DFT results

| compound | case | functional | shortest nonbonded distance from adsorbate O to surface Ge [Å] |
|---|---|---|---|
| EtOH adsorbed on Ge(110), with one H on each top Ge atom | intact molecule, surface coverage 0.74 nm^-2 | r2SCAN+rVV10 | 3.33 |